Ti2WFe [P4/mmm, #123]; r2SCAN meta-GGA; nearest neighbours (Ti–Fe): 2.64 Å; nearest neighbours (Ti–W): 2.72 Å
Li4Sc3PuSe8 [R-3m, #166]; r2SCAN meta-GGA; nearest neighbours (Li–Se): 2.71 Å; nearest neighbours (Sc–Se): 2.73 Å; nearest neighbours (Pu–Se): 2.86 Å
NaLaCoWO6 [P21]; r2SCAN+U; nearest neighbours (W–O): 1.81 Å; nearest neighbours (Co–O): 2.06 Å; nearest neighbours (La–O): 2.39 Å; nearest neighbours (Na–O): 2.39 Å
CdAlIO6 [P-31c, #163]; r2SCAN meta-GGA; nearest neighbours (I–O): 1.88 Å; nearest neighbours (Al–O): 1.90 Å; nearest neighbours (Cd–O): 2.32 Å
Ti3ZnAl [Cmcm]; r2SCAN meta-GGA; nearest neighbours (Ti–Ti): 2.75 Å; nearest neighbours (Zn–Al): 2.75 Å
CdSeF6 [R-3]; r2SCAN meta-GGA; nearest neighbours (Se–F): 1.94 Å; nearest neighbours (Cd–F): 2.23 Å
Cs4NdPm3Se8 [R-3m]; r2SCAN+rVV10; nearest neighbours (Pm–Se): 2.96 Å; nearest neighbours (Nd–Se): 2.98 Å; nearest neighbours (Cs–Se): 3.58 Å
Ca2Zn3Ga [Fmmm, #69]; r2SCAN meta-GGA; nearest neighbours (Zn–Ga): 2.55 Å; nearest neighbours (Ca–Zn): 3.17 Å
CaAgIn3 [I4mm, #107]; r2SCAN meta-GGA; nearest neighbours (Ag–In): 2.68 Å; nearest neighbours (Ca–Ag): 3.35 Å
Ba3CaNp2O9 [C2/m, #12]; r2SCAN meta-GGA; nearest neighbours (Np–O): 2.08 Å; nearest neighbours (Ca–O): 2.28 Å; nearest neighbours (Ba–O): 2.89 Å
C19H19NS [P21, #4]; r2SCAN+rVV10; nearest neighbours (C–H): 1.08 Å; nearest neighbours (C–C): 1.21 Å; nearest neighbours (C–N): 1.33 Å; nearest neighbours (C–S): 1.68 Å
CsAgSb2Cl8 [P-1, #2]; r2SCAN+rVV10; nearest neighbours (Sb–Cl): 2.37 Å; nearest neighbours (Ag–Cl): 2.43 Å; nearest neighbours (Cs–Cl): 3.55 Å
La4Bi2O [I4/mmm, #139]; r2SCAN+rVV10; nearest neighbours (La–O): 2.40 Å; nearest neighbours (La–Bi): 3.33 Å
Na5InBr6 [C2/m]; r2SCAN+rVV10; nearest neighbours (Na–Br): 2.85 Å; nearest neighbours (In–Br): 3.18 Å
K4P3 [Cmcm]; r2SCAN+rVV10; nearest neighbours (P–P): 2.18 Å; nearest neighbours (K–P): 3.29 Å
Li3LaY2Te6 [C2/m]; r2SCAN+rVV10; nearest neighbours (Li–Te): 2.97 Å; nearest neighbours (Y–Te): 3.08 Å; nearest neighbours (La–Te): 3.19 Å
Cu2AgZn2 [C2/m, #12]; r2SCAN meta-GGA; nearest neighbours (Zn–Zn): 2.58 Å; nearest neighbours (Cu–Zn): 2.60 Å; nearest neighbours (Ag–Zn): 2.64 Å
K2CoSi4O10 [P-1, #2]; r2SCAN+U; nearest neighbours (Si–O): 1.57 Å; nearest neighbours (Co–O): 1.97 Å; nearest neighbours (K–O): 2.60 Å
Y5Si3C [P63/mcm, #193]; r2SCAN meta-GGA; nearest neighbours (Y–C): 2.48 Å; nearest neighbours (Y–Si): 3.01 Å
cubic K3Bi; r2SCAN+rVV10; nearest neighbours (K–Bi): 3.69 Å; nearest neighbours (K–K): 3.69 Å
C8H14N2O9Sr [C2/c]; r2SCAN+rVV10; nearest neighbours (O–H): 0.97 Å; nearest neighbours (C–H): 1.09 Å; nearest neighbours (C–O): 1.24 Å; nearest neighbours (C–N): 1.34 Å; nearest neighbours (Sr–O): 2.52 Å
Sc3SiC [P4/mbm, #127]; r2SCAN meta-GGA; nearest neighbours (Sc–C): 2.21 Å; nearest neighbours (Sc–Si): 3.01 Å
Ag2HgNpO6 [P-1, #2]; r2SCAN meta-GGA; nearest neighbours (Np–O): 1.89 Å; nearest neighbours (Hg–O): 1.99 Å; nearest neighbours (Ag–O): 2.18 Å
La2CoRh4P3 [P-4m2, #115]; r2SCAN meta-GGA; nearest neighbours (Rh–P): 2.38 Å; nearest neighbours (Co–Rh): 2.41 Å; nearest neighbours (La–P): 3.16 Å
Ca8Ag2Ga [Cm]; r2SCAN meta-GGA; nearest neighbours (Ca–Ag): 3.03 Å; nearest neighbours (Ca–Ga): 3.14 Å
CaMgSn5 [Cmmm, #65]; r2SCAN meta-GGA; nearest neighbours (Sn–Sn): 2.99 Å; nearest neighbours (Ca–Sn): 3.15 Å; nearest neighbours (Mg–Sn): 3.21 Å
Na2CuV2O4F6·2H2O [P21/c]; r2SCAN meta-GGA; nearest neighbours (O–H): 0.98 Å; nearest neighbours (V–O): 1.60 Å; nearest neighbours (V–F): 1.86 Å; nearest neighbours (Cu–O): 1.93 Å; nearest neighbours (Na–F): 2.24 Å
ZnIn2Te4 [P-42m, #111]; r2SCAN+rVV10; nearest neighbours (Zn–Te): 2.66 Å; nearest neighbours (In–Te): 2.80 Å
C13H12N4O4 [P21, #4]; r2SCAN+rVV10; nearest neighbours (H–N): 1.01 Å; nearest neighbours (C–H): 1.08 Å; nearest neighbours (O–N): 1.23 Å; nearest neighbours (C–N): 1.31 Å; nearest neighbours (C–C): 1.38 Å
BaCaNi3Ge2 [Pmma, #51]; r2SCAN meta-GGA; nearest neighbours (Ni–Ge): 2.30 Å; nearest neighbours (Ca–Ni): 2.75 Å; nearest neighbours (Ba–Ge): 3.29 Å
Na3GaF6 [R-3, #148]; r2SCAN meta-GGA; nearest neighbours (Ga–F): 1.89 Å; nearest neighbours (Na–F): 2.25 Å
Ti6InSb2 [P-62m, #189]; r2SCAN meta-GGA; nearest neighbours (Ti–In): 2.65 Å; nearest neighbours (Ti–Sb): 2.73 Å